Relaxed structures from a DFT study of these cases:
- Ti on Si's site with added H near the interface of HfO2/SiO2 on Si0.75Ge0.25(001) strained to Si
- Ti on Si's site near the interface of HfO2/SiO2 on Si0.75Ge0.25(001) strained to Si

They can include metastable forms and reference structures, such as a clean host or a free molecule. Learned potentials proposed many of the starting structures, and made any amorphous part.

A periodic cell (Ge22H5Hf33O130Si99Ti, net moment 1 μB), relaxed in HSE06:
290
Lattice="10.8885 0 0 0 10.8885 0 1.0626 -0.3853 38.1647" pbc="T T T"
O 2.842 2.761 0.091
O 8.315 8.134 0.142
Si 4.045 3.858 0.218
Si 9.478 9.267 0.197
Si 1.598 1.743 0.326
Si 2.003 7.064 0.282
Si 4.074 9.391 0.271
Si 7.207 6.981 0.399
Si 7.5 1.796 0.484
Si 9.137 3.56 0.487
Ge 2.832 0.054 1.54
Si 0.249 8.138 1.488
Si 8.516 0.047 1.627
Si 5.676 2.772 1.593
Si 3.068 5.506 1.625
Ge 5.588 8.18 1.628
Ge 8.304 5.383 1.731
Ge 0.065 2.75 1.763
Si 4.301 1.379 2.921
Si 9.817 6.788 2.941
Ge 1.558 4.214 2.983
Si 1.518 9.517 2.957
Ge 7.022 9.615 2.958
Si 6.908 4.079 3.115
Si 4.334 6.798 3.097
Si 9.765 1.284 3.165
Ge 2.936 2.736 4.343
Ge 8.41 8.155 4.331
Si 5.618 0.051 4.358
Si 8.34 2.707 4.406
Si 0.2 5.508 4.424
Si 2.91 8.196 4.352
Si 5.646 5.456 4.492
Si 0.261 10.835 4.456
Si 6.983 1.364 5.742
Si 9.724 4.093 5.745
Si 1.568 6.853 5.74
Si 4.282 9.559 5.727
Si 1.592 1.363 5.776
Si 4.257 4.103 5.774
Si 7.044 6.81 5.779
Si 9.748 9.512 5.759
Si 2.969 0.041 7.145
Ge 8.366 -0.008 7.132
Si 0.201 2.73 7.112
Ge 5.614 2.714 7.138
Si 8.413 5.471 7.147
Si 5.659 8.189 7.086
Ge 2.9 5.481 7.16
Ge 11.073 8.145 7.172
Si 9.762 1.371 8.498
Si 1.509 4.093 8.511
Ge 7.008 4.125 8.516
Si 4.322 6.865 8.487
Si 7.006 9.479 8.498
Ge 1.575 9.573 8.534
Si 4.298 1.351 8.565
Si 9.724 6.787 8.589
Si 2.924 2.792 9.843
Si 5.718 -0.029 9.86
Si 11.053 0.012 9.93
Ge 8.37 2.684 9.928
Si 5.634 5.524 9.881
Si 8.362 8.175 9.931
Si 11.088 5.434 9.955
Ge 2.967 8.181 9.969
Si 1.587 1.4 11.144
Si 4.248 4.201 11.197
Si 7.018 1.271 11.311
Si 9.681 4.111 11.289
Si 1.548 6.811 11.33
Si 6.989 6.824 11.277
Si 9.699 9.532 11.347
Si 4.395 9.575 11.274
Ge 3.035 0.154 12.572
Ge 11.055 2.652 12.562
Ti 5.674 2.747 12.731
H 7.378 2.683 12.747
Si 2.991 5.534 12.672
Ge 8.311 5.47 12.747
Si 11.097 8.19 12.698
Si 8.33 -0.033 12.776
Ge 5.685 8.184 12.761
Ge 1.598 4.065 13.862
Si 1.668 9.614 13.87
Si 9.733 1.323 14.057
Si 9.741 6.848 14.098
Si 4.247 6.874 14.178
Si 4.328 1.29 14.295
Si 6.995 4.124 14.297
Ge 7.035 9.531 14.341
Si 10.974 5.22 15.24
Si 0.519 0.182 15.301
Si 2.6 2.479 15.282
Si 8.765 3.019 15.374
Si 3.237 8.704 15.353
Si 5.888 5.811 15.525
Si 5.038 10.307 15.489
Si 8.264 7.879 15.658
O 1.444 1.437 15.779
O 9.941 4.077 15.848
O 7.007 6.907 15.988
H 0.861 5.859 16.324
O 3.004 3.333 16.6
O 8.241 2.216 16.702
O 11.192 10.213 16.687
O 2.446 8.591 16.819
O 5.107 5.468 16.919
H 5.324 10.627 16.917
O 8.943 8.125 17.136
Si 1.282 9.353 17.674
O 6.478 3.57 18.032
Si 7.867 2.747 18.179
Si 2.579 3.405 18.152
O 10.048 5.944 18.164
O 1.067 4.012 18.291
Si 5.315 4.664 18.291
Si 9.801 7.528 18.381
O 11.229 8.279 18.43
O 9.211 3.52 18.695
O 2.667 1.925 18.767
O 3.833 4.22 18.806
Si 10.497 4.529 18.833
O 1.994 10.281 18.794
O 7.448 1.537 19.142
O 5.954 5.565 19.475
Si 2.06 0.753 19.672
O 9.007 7.752 19.806
O 11.436 1.235 20.037
O 6.651 10.091 20.136
Si 7.516 0.563 20.414
O 10.704 4.782 20.403
O 9.106 0.263 20.613
O 2.911 0.57 21.027
Si 6.369 5.188 20.99
Si 10.38 1.026 21.212
O 7.806 4.535 21.283
Si 9.183 7.989 21.401
Hf 5.986 8.803 21.454
O 5.261 4.163 21.612
O 6.359 6.663 21.683
O 7.053 1.218 21.805
O 3.231 5.765 21.837
O 10.34 8.951 21.79
Hf 9.699 4.465 22
O 10.033 2.415 22.051
O 4.145 8.232 22.054
O 7.833 8.563 22.208
O 2.833 3.151 22.334
O 9.302 6.58 22.252
O 1.547 7.715 22.312
Si 3.867 4.373 22.361
O 11.036 0.282 22.496
Si 3.004 7.195 22.537
O 5.403 10.259 22.739
Hf 3.121 1.038 22.934
O 11.264 4.808 23.322
Hf 0.689 9.241 23.296
O 2.585 9.964 23.449
Hf 7.56 6.637 23.498
Hf 6.566 0.849 23.688
O 4.875 1.936 23.737
O 1.574 1.821 23.887
O 3.823 4.602 24.016
O 6.455 5.008 23.994
Hf 10.425 1.545 24.108
O 8.841 4.868 24.118
O 8.395 1.988 24.163
O 3.334 7.212 24.21
O 5.865 7.607 24.224
Hf 1.829 3.831 24.343
Hf 4.433 9.194 24.289
O 11.451 7.831 24.825
Hf 10.411 6.038 24.894
O 10.626 10.614 24.895
O 8.714 7.444 24.952
O 6.208 10.153 25.055
O 3.701 0.33 25.234
Hf 7.486 3.608 25.178
Hf 5.027 5.916 25.156
O 10.991 3.062 25.422
O 1.36 5.485 25.624
O 6.562 1.676 25.689
Hf 4.523 2.187 25.868
O 2.701 3.005 26.057
O 5.571 4.005 26.099
Hf 2.143 7.316 26.172
O 3.696 8.773 26.189
O 6.686 6.263 26.494
O 3.74 6.024 26.672
O 8.597 9.765 26.684
O 9.773 5.994 26.77
Hf 6.813 -0.249 26.915
Hf 8.287 7.578 26.947
Hf 10.516 10.425 26.948
O 1.445 0.769 27.018
O 1.268 9.118 27.034
O 7.974 3.75 27.074
Hf 3.009 10.468 27.072
O 9.918 1.452 27.204
Hf 0.925 2.706 27.32
O 4.682 0.896 27.51
O 6.493 8.817 27.72
Hf 6.498 4.912 28.059
O 1.93 6.898 28.229
O 9.962 7.929 28.184
O 7.25 1.134 28.343
O 10.375 3.908 28.361
Hf 8.861 2.493 28.538
O 2.228 3.781 28.48
O 4.895 3.675 28.632
Hf 3.365 5.464 28.652
O 8.012 6.167 28.709
Hf 9.944 5.851 28.905
O 5.204 6.39 29.007
O 2.759 9.711 29.034
O 10.61 10.323 29.028
Hf 0.82 8.504 29.134
Hf 5.584 1.876 29.357
O 0.911 1.861 29.517
Hf 5.758 8.326 29.548
O 7.285 3.457 29.568
O 5.394 10.474 29.805
O 3.721 1.499 30.057
O 11.055 6.928 30.271
O 9.256 1.864 30.427
Hf 2.347 2.961 30.358
O 2.885 5.096 30.536
O 7.371 8.206 30.529
Hf 10.882 0.477 30.738
Hf 3.601 10.358 30.679
O 9.532 4.638 30.912
O 0.89 9.348 31.041
O 4.403 8.473 31.053
O 5.845 2.483 31.4
Hf 7.919 3.228 31.554
O 1.937 0.834 31.757
O 1.054 3.674 31.819
Si 10.574 4.482 32.123
Si 7.706 8.398 32.094
O 3.5 3.375 32.219
O 7.065 4.912 32.238
Hf 11.152 7.851 32.293
O 9.871 0.087 32.432
O 2.389 7.201 32.415
O 9.163 7.836 32.355
O 7.457 9.942 32.473
Hf 2.507 5.175 32.61
Si 4.82 2.585 32.666
O 7.804 1.695 32.792
O 11.232 5.797 32.772
O 6.5 7.58 32.909
O 3.207 9.828 32.856
O 4.243 1.107 33.035
Si 8.402 0.236 33.078
Si 2.735 0.461 33.144
O 4.726 5.941 33.099
Hf 4.049 7.941 33.114
O 9.766 3.57 33.229
Si 6.373 5.931 33.244
O 5.423 3.297 34.002
O 11.184 8.7 34.087
O 1.912 0.77 34.46
O 2.435 5.187 34.572
O 8.256 0.048 34.7
O 7.183 5.833 34.656
Si 9.978 3.415 34.886
O 3.414 7.598 34.971
O 11.505 2.869 35.229
O 8.794 2.479 35.42
O 9.623 4.888 35.429
O 9.261 7.444 35.4
O 3.481 2.514 35.485
Si 5.105 2.773 35.526
Si 10.755 8.119 35.517
Si 1.95 1.941 35.587
Si 8.483 6.044 35.614
Si 2.44 6.437 35.59
Si 7.801 1.22 35.708
O 6.192 1.551 35.659
O 11.824 6.967 35.88
O 5.436 3.766 36.778
O 10.808 9.191 36.768
O 1.861 1.245 37.045
O 2.847 5.863 37.059
O 7.864 5.978 37.112
O 8.114 0.755 37.212
H 5.79 9.578 37.23
H 10.696 3.61 37.334
O 4.021 7.913 37.968
